When Al2Cu in P-3m1 is calculated with PBEsol, the a is 2.842 angstrom and the lattice parameter c is 6.162 angstrom.
When PtCu4 (001) in Immm, #71 (6.6-Å-thick slab) is calculated with MEAM (force field), the surface energy is 1.36 J/m^2.
When Sc2GaN3 (10-10) in P-3m1, #164 (5.4-Å-thick slab) is calculated with PET-MAD-S 1.6 (machine-learned potential), the surface energy is 2.25 J/m^2.
When the neutral hydrogen interstitial (H_i) in MoGeSi in Pnma, #62 (24-site supercell, all Δμ = 0 relative to the elemental phases) is calculated with SevenNet-0 (machine-learned potential) (remark: doubtful: it relaxed to a cell whose proportions differ from the given one's by over 8%), the energy of formation is 0.31 eV.
We ran PBEsol on body-centered cubic K and found that its density of electronic states g(E) within roughly 0.2 eV on either side of the Fermi level is 0.738 states/eV per atom and its average electron speed at the Fermi level is 8.365 10⁵ m/s.
When CdMgSSe in R3m, #160 is calculated with revPBE+D3(BJ), the calculated energy band gap is 1.75 eV.
When substitutional lead on the indium site (Pb_In) in ZnCdIn4S8 in I-4m2, #119 (1/8 substitution) is calculated with PBEsol, the a is 7.617 angstrom, the lattice parameter c is 10.80 angstrom, the average nearest-neighbor distance at the 6-coordinate dopant site is 2.752 angstrom and the relative change in mean atomic volume is 1.574 %.
We ran PBE on CoAgSi4 (11-20) in R-3m, #166 (3.8-Å-thick slab) (remark: doubtful: it includes the strain energy of another functional's geometry) and found that its surface energy is 1.07 J/m^2.
We ran HSE03 on In2GaAs2Sb (010) in Imm2, #44 (19.6-Å-thick slab) and found that its electron affinity is 4.14 eV.
We ran LDA+U on Sr2ScVO6 in I4/m (remark: doubtful) and found that its electron effective mass is 0.93 m_0.
When the (010) surface of Y4InN5 in Immm (4.8 Å film) is calculated with optB88-vdW, the calculated energy band gap is 1.25 eV.
When AgAl3 in P4/mmm, #123 (with -1% equibiaxial strain applied parallel to (001)) is calculated with WC, the density of electronic states g(E) within roughly 0.4 eV on either side of the Fermi level is 0.344 states/eV per atom.
We ran LDA on a sheet of VSSe in P3m1, #156 (N = 3 layers) (remark: doubtful) and found that its vacuum work function is 5.08 eV.
Experiment gives undoped BiSBr (SbSI type, Pnma) a band gap of 1.88 eV. We ran HSE06+D3(BJ) on substitutional tellurium on the bromine site (Te_Br) in demicheleite-(Br) (BiSBr) in Pnma, #62 (Te doping level: 12.5%) (remark: doubtful) and found that its calculated widest gap in the density of states around EF is 0.912 eV.
When WAlN2 (11-20) in P3m1, #156 (4.5-Å-thick slab) is calculated with PBEsol, the surface energy is 1.78 J/m^2.
We ran SevenNet-0 (machine-learned potential) on substitutional aluminum on the silicon site (Al_Si) (4-fold site) in spinel Si3N4 (1/12 substitution) and found that its substitution energy is 0.40 eV.
When ordered PtGe0.5Si0.5 (100) in Pmn2_1, #31 (7.2-Å-thick slab) is calculated with LDA, the surface energy is 1.64 J/m^2.
We ran LDA on NiAl3 in Cmmm, #65 and found that its density of electronic states g(E) within roughly 0.4 eV on either side of the Fermi level is 0.425 states/eV per atom.
We ran LDA on substitutional indium on the gallium site (In_Ga) (site 3 of 5) in ordered GaP0.2As0.8 in Cm, #8 (1/15 substitution) (remark: doubtful: it includes the strain energy of another functional's geometry) and found that its substitution energy is 0.37 eV.
We ran PBE+D3(BJ) on In4TeSe2S in P3m1, #156 and found that its a is 4.057 angstrom and its lattice parameter c is 16.74 angstrom.
When Ag3NbS4 in P-43m, #215 is calculated with PBEsol, the frequency of the highest optical mode at Γ in the computed cell is 388.4 cm^-1, the VRH Poisson's ratio is 0.289, the aggregate compressional wave velocity VP is 3.370 km s⁻¹, the transverse sound velocity vt of the polycrystalline aggregate is 1.836 km s⁻¹ and the Debye temperature from elastic wave velocities is 205.7 K.
We ran PBE on Al4As2PSb in Pm (remark: doubtful) and found that its direction-averaged optical dielectric constant is 10.05.
In experiments on Ag (Fm-3m), the mean surface energy is 1.12 J/m² (at the melting point). We ran revPBE on the (111) surface of Ag in Fm-3m (9.6 Å film) (remark: doubtful: it includes the strain energy of another functional's geometry) and found that its surface energy is 0.63 J/m^2.
When In6Al (100) in C2/m, #12 (17.5-Å-thick slab) is calculated with r²SCAN, the surface energy is 0.37 J/m^2.
When rock-salt CaS (001) (8.5-Å-thick slab) is calculated with r²SCAN, the ionization potential (IP) is 5.03 eV.
We ran RPBE on substitutional ruthenium on the cobalt site (Ru_Co) (site 2 of 2) in Co3NiSi8 in Fmmm, #69 (1/6 substitution) and found that its density of electronic states g(E) within roughly 0.4 eV on either side of the Fermi level is 0.312 states/eV per atom.
We ran PBE+D3(BJ) on the (0001) surface of α-quartz GeO2 in P3121 (9.6 Å film) and found that its ionization potential (IP) is 8.16 eV.
We ran PBE+D3 on a sheet of BiSbSe2Te and found that its ionization potential (IP) is 5.53 eV.
We ran MACE-MPA-0 (machine-learned potential) on Cu2MnSnS4 in Fmm2, #42 and found that its V/N is 20.6 Å^3/atom.
When a neutral missing hafnium atom (V_Hf) (next to 3 Se and 3 Te) in HfTaSe3Te in Pm, #6 (24-site supercell, all Δμ = 0 relative to the elemental phases) is calculated with PBE (remark: doubtful: it includes the strain energy of another functional's geometry), the energy of formation is 3.50 eV.
When Mg2SnSiN4 (100) in I-4, #82 (4.7-Å-thick slab) is calculated with PBE, the surface energy is 1.52 J/m^2.
We ran rev-vdW-DF2 on a sheet of MnPSe3 in C2/m (2 layers) and found that its average nearest-neighbor distance is 2.322 angstrom, its thickness between the outermost atoms is 10.02 angstrom and its average interlayer distance d is 6.649 angstrom.